Computed values

GaAlSbBi in Pmm2 by DFT (LDA) (remark: doubtful: it includes the strain energy of another functional's geometry) => ΔH$_{f}$ 0.00 eV per atom
GePbCSn in Pmm2, no. 25 by AM05 => ΔH$_{f}$ 0.83 eV per atom
Ga$_{2}$SbB$_{3}$As$_{6}$ in P3m1, no. 156 by rev-vdW-DF2 => ΔH$_{f}$ 0.24 eV per atom
Sn$_{3}$S$_{2}$Se in P-3m1, no. 164 by RPBE+SOC (remark: doubtful: it includes the strain energy of another functional's geometry) => ΔH$_{f}$ -0.31 eV per atom
Mg$_{3}$ZnSe$_{4}$ in C2/m, no. 12 by MACE-MPA-0 (machine-learned potential) => ΔH$_{f}$ -1.03 eV per atom
Sc4Al3Ru in Im-3m by DFT (PBE) => ΔH$_{f}$ -0.51 eV per atom
Mg2WB6 in P6/mmm by DFT (PBE) (remark: doubtful: it includes the strain energy of another functional's geometry) => ΔH$_{f}$ -0.15 eV per atom
SiGe in P3m1, no. 156 by DFT (PBEsol) => ΔH$_{f}$ 0.03 eV per atom
MoReSe4 in Cm by DFT (LDA) => ΔH$_{f}$ -0.38 eV per atom
Au$_{2}$AgBi in P-6m2, no. 187 by PBE+D3(BJ) => ΔH$_{f}$ 0.12 eV per atom
NaLiGa$_{2}$Te$_{4}$ in P-42$_{1}$m, no. 113 by DFT (PBEsol) => ΔH$_{f}$ -0.43 eV per atom
CdMg4SeTe4 in R-3m by DFT (PBEsol) => ΔH$_{f}$ -0.77 eV per atom
Ru$_{2}$VN$_{3}$ in P-6, no. 174 by optB88-vdW (remark: doubtful: it includes the strain energy of another functional's geometry) => ΔH$_{f}$ -0.24 eV per atom
Al$_{2}$Co in P4/mmm, no. 123 by DFT (r2SCAN) => ΔH$_{f}$ -0.39 eV per atom
ZnSiSe$_{3}$, two-dimensional structure by DFT (LDA) => ΔH$_{f}$ -0.27 eV per atom
NaIn in Pm-3m, no. 221 by DFT (LDA) (remark: doubtful: it includes the strain energy of another functional's geometry) => ΔH$_{f}$ -0.05 eV per atom
Li2LuInO4 in I-4m2 by DFT (PBEsol) (remark: doubtful) => ΔH$_{f}$ -2.37 eV per atom
W$_{2}$Sn$_{2}$Se$_{3}$Te$_{5}$ in P3m1, no. 156 by BLYP (remark: doubtful: it includes the strain energy of another functional's geometry) => ΔH$_{f}$ 0.06 eV per atom
CdZn$_{3}$S$_{4}$ in Pm, no. 6 by DFT (PBEsol) => ΔH$_{f}$ -0.75 eV per atom
Al$_{3}$NAs$_{2}$ in Imm2, no. 44 by PET-OMat-S (machine-learned potential) => ΔH$_{f}$ -0.60 eV per atom
CaVPt in Pbcm, no. 57 by DFT (PBE) => ΔH$_{f}$ -0.37 eV per atom
Hf$_{3}$V$_{2}$N$_{5}$ in Immm, no. 71 by DFT (PBEsol) => ΔH$_{f}$ -1.62 eV per atom
ZrCo$_{6}$Ge$_{6}$ in P6/mmm, no. 191 by DFT (PBE) => ΔH$_{f}$ -0.33 eV per atom
GeBiSb$_{3}$Se$_{7}$ in P3m1, no. 156 by DFT (LDA) => ΔH$_{f}$ -0.28 eV per atom